First-principles data

1. m-HfO2, Cu at the Hf position, charge -2, spin 1/2, about C1 symmetry, nucleus: Hf with 7 O at 2.01 to 2.27 Å, 3.6 Å from the atom with the most spin: HSE06 (remark: hardly checked against measurements for such a metal; the isotropic part lacks core polarization) principal ¹⁷⁷Hf hyperfine value (smallest in size) 6.79 MHz, principal ¹⁷⁷Hf hyperfine value (middle in size) 7.14 MHz, principal ¹⁷⁷Hf hyperfine value (largest in size) 8.66 MHz
2. HfO4Zr (space group Pc, No. 7), N at the O position, polar orthorhombic phase, Hf and Zr in alternate (001) planes, charge +2, spin 1/2, on the O site with 2 Hf and 1 Zr at a mean 2.11 Å, about C1 symmetry, nucleus: Hf with 6 O at 1.99 to 2.29 Å and 1 N at 2.10 Å, 2.1 Å from the atom with the most spin: HSE06 (remark: the isotropic part lacks core polarization) principal ¹⁷⁷Hf hyperfine value (smallest in size) -11.7 MHz, principal ¹⁷⁷Hf hyperfine value (middle in size) -16.9 MHz, principal ¹⁷⁷Hf hyperfine value (largest in size) -18.3 MHz